| Formula | Symmetry | System | Method | Remark | Heat of formation [eV/atom] |
|---|---|---|---|---|---|
| InGa2Te4 | I-42m, No. 121 | - | PET-OMAD-S (machine-learned potential) | doubtful: it relaxed to a cell whose proportions differ from the given one's by over 8% | -0.20 |
| Cd5Pb3Sn2Se4Te6 | C2, No. 5 | - | DFT (r2SCAN) | - | -0.45 |
| Ru2OsP12 | P1, No. 1 | - | r2SCAN+rVV10 | doubtful: it includes the strain energy of another functional's geometry | -0.52 |
| AlGaO3 | P6_1, No. 169 | - | DFT (r2SCAN) | - | -2.62 |
| Rb2CuTaSe4 | Fddd, No. 70 | - | PET-OMat-S+D3(BJ) (machine-learned potential) | - | -0.91 |
| HfNb5Pd4Al6 | Amm2, No. 38 | - | mBEEF | doubtful: it includes the strain energy of another functional's geometry | -0.38 |
| Mo2ReS5Te | Cm, No. 8 | sheet, layer number N = 1 | r2SCAN+D3(BJ)-ATM+SOC | doubtful: it includes the strain energy of another functional's geometry | -0.66 |
| La2Pd2Ge | P4/mbm, No. 127 | - | hybrid DFT (HSE06) | doubtful: it includes the strain energy of another functional's geometry | -0.94 |